Formula; Symmetry; Method; Result
trigonal MgZr6Bi2; P31m; TM; density of states within about 0.4 eV of the Fermi level 0.808 states/eV per atom
monoclinic K2ScSbTe4; P2/m; DFT-LDA; hole mass (harmonic mean over directions) 0.445 m_e